Simulation summary

We ran r2SCAN ΔSCF on r2SCAN+rVV10 geometries on a surface O atom (bonded to Si, and to Cu of the adsorbate; 0.4 Å below the adsorbate-free surface's top heavy atom) beside the adsorbed product of the step O-H* + Cu(dmap)2 → O-Cu(dmap)* + Hdmap (dmap = 1-dimethylamino-2-propoxo) on α-cristobalite SiO2(101) surface with 4.9 single silanol groups per nm² (adsorbed at an areal density of 0.61/nm²) (remark: its lab check passed, but had no case like this; the product may have lower forms) and found that its core-level O 1s binding energy (from the vacuum level of the adsorbate-free surface, calibrated to one measured line) is 536.24 eV, its core-level O 1s binding-energy shift (relative to the substrate's own line) is -1.74 eV, its initial-state part of the O 1s shift (relative to the substrate's own line) is -1.02 eV and its final-state (screening) part of the O 1s shift (relative to the substrate's own line) is -0.72 eV.

We ran PBEsol ΔSCF on r2SCAN+rVV10 geometries on an O atom (in C4H12O4Ti; bonded to C and Ti, and to Si of the surface) of reacted Ti(OMe)4 (turned into C4H13O5Ti (with OH from the slab, on Si)) on OH/H-terminated Si(100)-(2×1) (one of each per dimer, all OH on the same side of the dimer row) (adsorbed at an areal density of 0.85/nm²) (remark: its lab check passed, but had no case like this; the surface is metastable, as it has a lower form; other products may be lower) and found that its core-level O 1s binding energy (from the vacuum level of the adsorbate-free surface, calibrated to one measured line) is 537.04 eV.

We ran PBEsol ΔSCF on r2SCAN+rVV10 geometries on a surface O atom (bonded to H and Hf, and to Ti of the adsorbate; donating an H bond to O; 0.1 Å below the adsorbate-free surface's top heavy atom) beside the adsorbed product of the step O-H* + Ti(OiPr)4 → O-Ti(OiPr)3* + iPrOH on hydroxylated (-111) facet of m-HfO2 bearing 2.3 terminal and 2.3 bridging OH groups plus 2.3 adsorbed H2O per nm² (adsorbed at an areal density of 0.76/nm²) (remark: its lab check passed, but had no case like this; the product may have lower forms) and found that its core-level O 1s binding energy (from the vacuum level of the adsorbate-free surface, calibrated to one measured line) is 535.80 eV and its core-level O 1s binding-energy shift (relative to the substrate's own line) is 0.91 eV.

When an O atom (in C10H14CuO4; bonded to C, and to Cu of the surface; one of 2 alike) of the adsorbed product of the step Cu(acac)2 → Cu(acac)* + acac* on pristine copper (111) substrate (adsorbed at an areal density of 1.14/nm²) is calculated with r2SCAN ΔSCF on r2SCAN+rVV10 geometries (remark: its lab check passed, but had no case like this; the product may have lower forms), the core-level O 1s binding energy (from the Fermi level, calibrated to one measured line) is 530.91 eV.

When a surface O atom (bonded to H and Zn, and to Si of the adsorbate; donating an H bond to O; 0.6 Å above the adsorbate-free surface's top heavy atom) beside intact adsorbed SiHCl3 on hydroxylated wurtzite ZnO(0001), with 5.6 bridging OH per nm² (coverage 0.92 per nm²) is calculated with r2SCAN ΔSCF on r2SCAN+rVV10 geometries (remark: its lab check passed, but had no case like this; the slab has an unscreened polarization field; the slab's own field lowers the top's lines by roughly 0.2 eV against the substrate's; at best metastable, as a reacted form is lower; a bond of the surface opens), the core-level O 1s binding energy (from the vacuum level of the adsorbate-free surface, calibrated to one measured line) is 535.17 eV, the core-level O 1s binding-energy shift (relative to the substrate's own line) is 1.89 eV and the initial-state part of the O 1s shift (relative to the substrate's own line) is 0.71 eV.

We ran r2SCAN ΔSCF on r2SCAN+rVV10 geometries on an O atom (in O3Ru; bonded to Ru, and to Si of the surface) of reacted RuO4 (split into O2Ru (on Ge and Si), O (on Si) and O (on Ge and Si)) on Si0.5Ge0.5(100), with OH on each dimer's Si and H on its Ge, on alternate sides of the row (coverage 0.82 per nm²) (remark: its lab check passed, but had no case like this; one random arrangement of the alloy; other products may be lower; less sure, as electrons probably drifted into a level that the hole pulls down) and found that its core-level O 1s binding energy (from the vacuum level of the adsorbate-free surface, calibrated to one measured line) is 534.90 eV.

We ran PBEsol ΔSCF on r2SCAN+rVV10 geometries on a surface O atom (bonded to H and In, and to Pt of the adsorbate; level with the adsorbate-free surface's top heavy atom) beside intact adsorbed Pt(MeCp)Me3 on InGaZnO4 (amorphous, 6.9 surface OH per nm²) (adsorbed at an areal density of 0.86/nm²) (remark: its lab check passed, but had no case like this; one small patch, and a learned potential made the glass; the surface is metastable, as it has a lower form; partly dissociated, with a bond stretched by over 18%; a bond of the surface opens) and found that its core-level O 1s binding energy (from the vacuum level of the adsorbate-free surface, calibrated to one measured line) is 535.87 eV and its core-level O 1s binding-energy shift (relative to the substrate's own line) is 1.23 eV.

When an O atom (in C5H7O2; bonded to C, and to In of the surface; one of 2 alike) of reacted acetylacetone (enol) (split into C5H7O2 (on In) and H (on O)) on fluorinated bixbyite In2O3(111), with 3.4 bridging F per nm² (coverage 0.56 per nm²) is calculated with HSE06 ΔSCF on r2SCAN+rVV10 geometries (remark: its lab check passed, but had no case like this; other products may be lower), the core-level O 1s binding energy (from the vacuum level of the adsorbate-free surface, calibrated to one measured line) is 536.80 eV and the core-level O 1s binding-energy shift (relative to the substrate's own line) is 1.43 eV.

We ran HSE06 ΔSCF on r2SCAN+rVV10 geometries on a surface O atom (bonded to H and Ga, and to Al of the adsorbate; 0.1 Å below the adsorbate-free surface's top heavy atom; one of 2 alike) beside the adsorbed product of the step O-H* + AlMe3 → O-AlMe2* + CH4 on hydroxylated β-Ga2O3(010), with 5.8 terminal OH and 5.8 bridging OH per nm² (coverage 0.73 per nm²) (remark: its lab check passed, but had no case like this; the product may have lower forms) and found that its core-level O 1s binding energy (from the vacuum level of the adsorbate-free surface, calibrated to one measured line) is 536.74 eV and its core-level O 1s binding-energy shift (relative to the substrate's own line) is 0.98 eV.

When an O atom (bonded to 2 Al at 1.70 to 1.72 Å with an angle of 142°; 3.1 Å from the defect's centre; 2.7 Å into the amorphous Al2O3 from the electrode's outer plane) at Si on Mo's site (0.3 Å into the electrode from the electrode's outer plane) in a stack of Mo(110)/a-Al2O3/Mo(110) (+6.2 O/nm²) is calculated with LAK ΔSCF on r2SCAN geometries (remark: atoms' shifts narrowly missed their lab check; one small model of the interface; the stack has a lower, rebuilt form; the oxide's binding energies are probably too high), the core-level O 1s binding energy (from the Fermi level, calibrated to one measured line) is 530.28 eV.

When a surface O atom (bonded to H and 2 Ti; 1.2 Å below the adsorbate-free surface's top heavy atom) beside intact adsorbed Hf(OMe)4 on hydroxyl-covered anatase TiO2(001) with a terminal OH density of 4.7 × 10¹⁴ cm⁻² (adsorbed at an areal density of 0.78/nm²) is calculated with PBEsol ΔSCF on r2SCAN+rVV10 geometries (remark: its lab check passed, but had no case like this; the real surface's full reconstruction is left out), the core-level O 1s binding energy (from the vacuum level of the adsorbate-free surface, calibrated to one measured line) is 536.76 eV and the core-level O 1s binding-energy shift (relative to the substrate's own line) is 1.08 eV.

We ran PBEsol ΔSCF on r2SCAN+rVV10 geometries on a surface O atom (bonded to Y, and to Ti of the adsorbate; 0.7 Å above the adsorbate-free surface's top heavy atom) beside the adsorbed product of the step O-H* + Ti(NMe2)4 → O-Ti(NMe2)3* + HNMe2 on hydroxylated cubic bixbyite Y2O3(111) (3.1 bridging OH/nm²) (adsorbed at an areal density of 0.52/nm²) (remark: its lab check passed, but had no case like this; the product may have lower forms) and found that its core-level O 1s binding energy (from the vacuum level of the adsorbate-free surface, calibrated to one measured line) is 534.22 eV and its core-level O 1s binding-energy shift (relative to the substrate's own line) is 1.07 eV.

When an O atom (bonded to H and C; donating an H bond to O) of intact adsorbed EtCOOH on surface-hydroxylated m-ZrO2(-111) (4.5 OH_br/nm²) (adsorbed at an areal density of 0.75/nm²) is calculated with r2SCAN ΔSCF on r2SCAN+rVV10 geometries (remark: its lab check passed, but had no case like this; at best metastable, as a reacted form is lower; a bond of the surface opens), the core-level O 1s binding energy (from the vacuum level of the adsorbate-free surface, calibrated to one measured line) is 537.49 eV, the core-level O 1s binding-energy shift (relative to the substrate's own line) is 2.83 eV, the initial-state part of the O 1s shift (relative to the substrate's own line) is 1.33 eV and the final-state (screening) part of the O 1s shift (relative to the substrate's own line) is 1.50 eV.

When an O atom (in a molecule with no bond to the surface; bonded to C; accepting an H bond from N, accepting an H bond from O) of intact adsorbed 2,2,6,6-tetramethyl-3,5-heptanedione (enol) on β-Si3N4 (0001) facet functionalized with NH2 at 6.0/nm² and NH at 6.0/nm² (adsorbed at an areal density of 0.67/nm²) is calculated with PBEsol ΔSCF on r2SCAN+rVV10 geometries (remark: its lab check passed, but had no case like this; less sure, as electrons probably drifted into a level that the hole pulls down), the core-level O 1s binding energy (from the vacuum level of the adsorbate-free surface, calibrated to one measured line) is 536.39 eV.

When an O atom (in O4Ru; bonded to Ru, and to Ga of the surface) of reacted RuO4 (split into O3Ru (on Ga and N) and O (on Ga)) on bare GaN(10-10) surface (adsorbed at an areal density of 1.01/nm²) is calculated with HSE06 ΔSCF on r2SCAN+rVV10 geometries (remark: its lab check passed, but had no case like this; other products may be lower; less sure, as electrons probably drifted into a level that the hole pulls down), the core-level O 1s binding energy (from the vacuum level of the adsorbate-free surface, calibrated to one measured line) is 535.26 eV.

When an O atom (bonded to 1 Hf at 1.97 Å and 2 Mo at 2.03 to 2.09 Å; 3.4 Å from the defect's centre; 1.3 Å outside the electrode's outer plane) at Y on Hf's site (3.0 Å into the monoclinic HfO2(010) from the electrode's outer plane) in a stack of Mo(110)/m-HfO2(010)/Mo(110) stack with 5.6 extra O atoms per nm² is calculated with PBEsol ΔSCF on r2SCAN geometries (remark: atoms' shifts narrowly missed their lab check; one small model of the interface; atoms move off their sites; the oxide's binding energies are probably too high), the core-level O 1s binding energy (from the Fermi level, calibrated to one measured line) is 531.06 eV.